DFT results

Task: estimate the BEEF-vdW result for TaVSi2P2 [P4mm, tetragonal].
Answer: mean atomic volume 14.2 A^3/atom

Q: What does PET-MAD-S 1.6 (machine-learned potential) give for Ga4N3Sb [P3m1, trigonal]?
A: The mean atomic volume is 15.3 A^3/atom.

Q: What does DFT-r2SCAN give for Ag2HgSnS2TeSe [P1, triclinic]?
A: The mean atomic volume is 27.5 A^3/atom.

Q: What does rVV10 give for InSCl [P21/m, monoclinic] (remark: doubtful: it relaxed to a cell whose proportions differ from the given one's by over 8%)?
A: The mean atomic volume is 26.2 A^3/atom.